{"compound": "CaCrB3O7", "space_group": "Cmme", "method": "r2SCAN+U", "heat of formation [eV atom⁻¹]": -2.83}
{"compound": "ZnRh3O6", "space_group": "Cmmm, orthorhombic", "method": "DFT-r2SCAN", "energy width ΔE of the hyperbolic window [eV]": 0.00, "mean ε2 over 800–2500 nm (interband only, no Drude term)": 16}